First-principles data

1. GaInO4Zn (space group #10), defect pair of a W dopant on an In site and a vacancy on the Zn sublattice, with its cations ordered, in its lowest form at each charge: HSE06 hybrid DFT (remark: the supercell may bias an open shell's anisotropy; not checked against measurements) change in formation energy at a hydrostatic volume change of -1.5% (charge 0) -70 meV, change in formation energy at a hydrostatic volume change of +1.5% (charge 0) 30 meV, change in formation energy at -2% biaxial strain in the (001) plane (charge 0) -30 meV, change in formation energy at +2% biaxial strain in the (001) plane (charge 0) -38 meV, change in formation energy at -1% strain under uniaxial stress along [100] (charge 0) 39 meV, change in formation energy at +1% strain under uniaxial stress along [100] (charge 0) -54 meV
2. one added water molecule (whole or as two hydroxyls) in amorphous In-Ga-Zn oxide (In:Ga:Zn = 1:1:4), at a site beside a void where it rests at charge 0 as two hydroxyls, with O bonded to In at 2.12 Å, In at 2.23 Å, and O bonded to Zn at 1.97 Å, In at 2.20 Å, Zn at 2.43 Å: HSE06 (relaxed in HSE06) (remark: a learned potential made the glass; not checked against measurements, and a related check on crystals missed; one site in one model; includes a lasting rearrangement of the glass) energy as two hydroxyls less that as the whole molecule -0.57 eV
3. C in place of one Ti atom 2.2 Å below the TiN(100) surface, C relaxes off the site: rev-vdW-DF2 (remark: metastable, as a structure with a displaced host atom lies over 1 eV lower) height of C above the clean surface's top atoms -1.60 Å, displacement of C from the lattice site 0.95 Å, distance from C to the nearest N 1.38 Å, Bader charge of C 1.05 e, largest displacement of a host atom 0.40 Å
4. polar orthorhombic (Pca21) Hf0.5Zr0.5O2 with La on 3.12% of the cation sites, Y on 3.12% of the cation sites and compensating vacancies on 1.56% of the O sites, stress-free, one quasi-random Hf15Zr15LaYO63 cell, single domain, axis 1 the long one and 3 along the polarization as counted from fluorite: HSE06 hybrid DFT (remark: not checked against measurements) piezoelectric constant e33 -1.35 C/m², piezoelectric constant e31 -1.71 C/m², piezoelectric constant e32 -1.64 C/m², piezoelectric constant e15 -0.29 C/m², piezoelectric constant e24 0.54 C/m²
5. first transition state in the aqueous cleavage of the Si-Si bond of SiH2(OH)-SiF3 (a cluster model of silicon) by water, 3 further explicit waters, in pure water, associative path; at this point: Si-O forms: B3LYP-D4/C-PCM (remark: the vibrations don't confirm a saddle) Si-Si distance (bond to the leaving group) 2.356 Å, magnitude of the imaginary frequency 28 cm-1, Si-O distance (forming bond) 2.821 Å, angle between the forming bond and the bond to the leaving group 175 degrees
6. H-terminated Si(111) (one H per surface Si atom), etch step (*Si)GeH2(OH) + HCl(g) → *SiH + GeH2Cl(OH)(g) (HCl breaking the last Ge-Si back bond), 1.15 nm² cell: HSE06-D3(BJ)//r2SCAN+rVV10 with a ωB97M-V cluster correction (remark: not checked against measurements) adsorption energy before reaction (negative if bound) -0.38 eV, reaction energy (from the separated reactants to the separated products) -0.31 eV, reaction energy (from the separated reactants to the adsorbed products, before desorption) -0.59 eV, desorption energy of the gaseous product 0.28 eV
7. thermal atomic layer deposition of Mo on Mo(321) using MoO2Cl2, O2 and H2, pulsed in that order, doses: 10 Pa for 2 s then 100 Pa for 10 s then 100 Pa for 10 s, with 5 s purges: a mean-field microkinetic model on optB88-vdW//rev-vdW-DF2 (worse than guessing on published processes) (remark: this model missed its lab check; every site acts as a step edge in the model; saturation is unsure, as dense layers rebuild the surface; no growth of Mo, with solid MoO2 favoured; that may be false, as this functional puts deposition too far uphill) net Mo growth per cycle (100 °C) 0.00 atoms/nm², net Mo growth per cycle (200 °C) 0.00 atoms/nm², net Mo growth per cycle (300 °C) 0.00 atoms/nm², net Mo growth per cycle (400 °C) 0.00 atoms/nm²
8. gas-phase reaction Nb(CH3O)5 → Nb(CH3O)4 + CH3O: rev-vdW-DF2//PBE0-D3(BJ) (remark: not checked against measurements) reaction enthalpy at 298 K 382.5 kJ/mol
9. HF adsorbed on bare InP(110), coverage 0.68 per nm², intact: rev-vdW-DF2//r2SCAN+rVV10 (remark: the same calculation in r2SCAN+rVV10 missed its lab check) adsorption energy (negative if bound) -0.57 eV
10. aqueous conversion of [Zr(NH2O)(OH)3(H2O)2] (pentagonal bipyramidal, singlet, ligand bound by 1 O on N and 1 amine N) to [Zr(NH2OH)(OH)4(H2O)] (octahedral, singlet, ligand bound by 1 O on N, protonated at amine N), balanced by liquid water; ligand, in any protonation state: hydroxylamine: ωB97M-V/SMD//B3LYP-D4 with 12 explicit outer waters and a learned potential's vibrations (remark: not checked against measurements; unsure by about 10 kJ/mol) standard Gibbs energy change at 25 °C 4.0 kJ/mol
11. Ge–N bond scission by HF(aq) in the Ge(OH)3-NHGe(OH)3 cluster model of an oxidized Ge nitride surface, 3 further explicit waters, etchant at 1 mol/L, associative path: ωB97M-V/SMD//B3LYP-D4 (remark: this method missed its lab check) Gibbs energy barrier at 25 °C (largest rise from the reactants or any minimum reached first) 25.3 kJ/mol, log10 of the Eyring rate per bond in s⁻¹ (25 °C, 1 mol/L of etchant) 8.4, log10 of the second-order Eyring rate constant per bond in L mol⁻¹ s⁻¹ (25 °C, dilute limit) 8.4
12. third transition state in the aqueous cleavage of the Si-N bond of Si(NH2)2(OH)-NHSiH3 (a cluster model of silicon nitride) by water (helped by H2PO4⁻), 3 further explicit waters, etchant at 1 mol/L, associative path; at this point: Si-O forms: ωB97M-V/SMD//B3LYP-D4 Si-N Wiberg bond order (bond to the leaving group) 0.72, intrinsic atomic orbital charge on the central Si 1.78 e, intrinsic atomic orbital charge on the leaving N -1.20 e, Si-O Wiberg bond order (forming bond) 0.12
13. dissociation step C2_ads → 2 C_ads on Pt(111): RPBE//rev-vdW-DF2 (remark: not checked against measurements) reaction energy (each species adsorbed separately) -1.15 eV
14. monoclinic HfO2, Ir dopant on a Hf site, net spin 3 μB at charge +2 and 2 μB at charge +1, in a metastable form at charge +1: r2SCAN meta-GGA (remark: the spin is unsure; the host also self-traps holes; such energies were too low in their lab check) vertical photoionization energy (hole release from charge +2) 1.17 eV
15. dissociation of adsorbed SiH3F into SiH2F* and H* on Si-terminated NiSi2(111): rev-vdW-DF2 (remark: this method missed its lab check) activation barrier from the adsorbed reactant 0.73 eV, energy of the transition state relative to the gas-phase reactant 0.48 eV
16. orthorhombic Pca2₁ HfO2 with Si on 6.25% of cation sites, the dopants ordered in consecutive neighbouring cation planes perpendicular to the polar phase's b axis, stress-free, Hf30Si2O64 cell, uniform polarization reversal with the polar and spacer layers swapping roles: DFT-LDA (remark: not checked against measurements) switching barrier 10.7 meV per formula unit, energy of the reversed state relative to the start, with the dopants left in place -16.6 meV per formula unit, spontaneous polarization (half the charge switched along c) 40.7 μC/cm²